Computed values

## gaseous CH3C(CH3)NCCH
PBE0-D3(BJ) results
μ_D: 2.85 D
HOMO energy (E_HOMO): -6.79 eV
computed E_LUMO − E_HOMO: 5.69 eV
zero-point energy, E_ZPE: 276.2 kJ/mol
S° at 298 K: 343 J/(mol K)

## zinc monoxide (ZnO), complex of N at the O position and F at the O position, charge 0, atom: F with 4 Zn at 2.11 to 2.32 Å, part of the defect
r²SCAN results
ground-state partial charge on fluorine from Bader analysis: -0.81 e

## the aqueous equilibrium [Ga(H2O)6]³⁺ + H2PO4⁻ ⇌ [Ga(H2PO4)(H2O)5]²⁺ + H2O, ligand, in any protonation state: phosphate
r2SCAN-D4/SMD//B3LYP-D4 with no outer waters results
remark: the same calculation in ωB97M-V/SMD missed its lab check; the method's mean absolute error on like measurements is 8.8 log units
base-10 logarithm of the binding constant K at 25 °C: 11.8

## Rh(111) (clean surface), C atom (bonded to H, 2 C and Ru, and to Rh of the surface) of intact adsorbed Ru(EtCp)2, coverage 1.01 per nm²
r2SCAN ΔSCF on r2SCAN+rVV10 geometries results
remark: not checked against measurements; partly dissociated, with a bond stretched by over 18%
C 1s XPS chemical shift vs. C bonded to H, 2 C and Ru in the free Ru(EtCp)2 molecule (non-hydrogen neighbours at 1.43, 1.43 and 2.18 Å), after addition of the work function of the adsorbate-free surface: -0.20 eV
initial-state part of the C 1s shift (relative to C bonded to H, 2 C and Ru in gaseous Ru(EtCp)2, 1.43, 1.43 and 2.18 Å from its heavy neighbours, after adding the adsorbate-free surface's work function): 2.32 eV
final-state (screening) part of the C 1s shift (relative to C bonded to H, 2 C and Ru in gaseous Ru(EtCp)2, 1.43, 1.43 and 2.18 Å from its heavy neighbours, after adding the adsorbate-free surface's work function): -2.52 eV